SiMe3(OEt) adsorbed on α-cristobalite SiO2(101) with 2.4 OSiMe3 and 2.4 OH per nm², coverage 0.61 per nm², intact by r2SCAN+rVV10 (remark: not checked against measurements; distant slab atoms move, so it may depend on the cell's size; one of several forms of this termination) → adsorption energy (negative if bound) -0.61 eV